Computed values

Calculations on Al2 Lu1 O6 Y1 (Pmn21, no. 31) with r2SCAN, of the electrons alone, at long wavelengths yield a refraction index of 1.958 and a Δn of 0.033.